{"formula": "InO (indium(II) oxide)", "sg": "I4/mmm, tetragonal", "case": "In 3d core electrons, reference: indium, in space group 139", "xc": "r2SCAN", "binding energy below the valence band edge [eV]": 443.61, "core-level ΔEb [eV]": -0.29, "core-level shift excluding final-state screening [eV]": -1.58, "final-state contribution to the core-level shift [eV]": 1.28}
{"formula": "LiGaW2O8", "sg": "P2/c, monoclinic", "xc": "r2SCAN", "mean on-site force constant Φii of Li [N/m]": 36, "mean on-site force constant Φii of Ga [N/m]": 241, "mean on-site force constant Φii of W [N/m]": 768, "mean on-site force constant Φii of O [N/m]": 273}
{"formula": "D024 HfPd3", "case": "holes", "xc": "r2SCAN + spin-orbit coupling", "remark": "The undoped crystal's own electrons and holes change the coefficient by 10 μV/K or more up to 10²¹ per cm³ at 300 K, up to 10²¹ at 600 K and up to 10²¹ at 900 K, and the second set's often at heavier doping and lower temperature too. Those values hang on the overlap, and on giving electrons and holes the same relaxation time. HSE06 gives these bands no gap", "thermoelectric power at 900 K and a carrier density of 1e+18 cm⁻³ [μV K⁻¹]": 7, "thermoelectric power at 900 K and a carrier density of 1e+19 cm⁻³ [μV K⁻¹]": 7, "thermoelectric power at 900 K and a carrier density of 1e+20 cm⁻³ [μV K⁻¹]": 7, "thermoelectric power at 900 K and a carrier density of 1e+21 cm⁻³ [μV K⁻¹]": 9}
{"formula": "ordered Zr0.5Ti0.5O2", "sg": "P2/c, monoclinic", "xc": "r2SCAN", "rms displacement of Zr along the a axis at 298 K [angstrom]": 0.059, "b-axis RMS displacement of Zr at 298 K [angstrom]": 0.058, "Zr c-axis RMS displacement at 298 K [angstrom]": 0.058, "rms displacement of Ti along the a axis at 298 K [angstrom]": 0.058, "b-axis RMS displacement of Ti at 298 K [angstrom]": 0.061, "Ti c-axis RMS displacement at 298 K [angstrom]": 0.056}
{"formula": "TeSe2", "sg": "C2, monoclinic", "xc": "HSE06", "electronic part of the relative permittivity (εel)": 13.4, "refractive index n": 3.66, "birefringence Δn": 0.889, "normal-incidence reflectivity from ε∞": 0.325, "αel [Å³ per formula unit]": 16.6}
{"formula": "zinc blende magnesium selenide", "xc": "r2SCAN+rVV10", "high-frequency edge of the phonon DOS [cm^-1]": 345, "highest zone-center longitudinal optical phonon frequency [cm^-1]": 345, "phonon band centre [cm^-1]": 193, "Debye characteristic temperature from the first moment of the phonon spectrum [K]": 371, "maximum phonon gap [cm^-1]": 96, "zero-point energy [meV/atom]": 35.9}
{"formula": "BaAl4Se7", "sg": "Pc", "xc": "r2SCAN+rVV10", "mean on-site force constant Φii of Ba [N/m]": 25, "mean on-site force constant Φii of Al [N/m]": 181, "mean on-site force constant Φii of Se [N/m]": 131}
{"formula": "TiP-type ZrAs", "sg": "P63/mmc", "xc": "r2SCAN", "mean on-site force constant Φii of Zr [N/m]": 153, "mean on-site force constant Φii of As [N/m]": 176}